Computed values

monoclinic calcium vanadium oxide CaV2O5 (P21/m)
functional: r2SCAN
maximum atom-resolved spin moment: 0.768 Bohr magnetons

orthorhombic V-Ir compound V5Ir (Cmmm), (010) face, 12.5-Å-thick slab
functional: r2SCAN
electronic density of states near the Fermi level (within about 0.2 eV): 0.968 states/eV per atom

InAl4As4Sb (R3m), (11-20) surface, 8.3 Å film
functional: HSE06
calculated smallest valence-to-conduction band gap at the same k-point: 1.933 eV

hexagonal Mg-Ga compound Mg2Ga (P-62m), (10-10) face, 4.7-Å-thick slab
functional: vdW-DF2
electronic density of states near the Fermi level (within about 0.2 eV): 0.560 states/eV per atom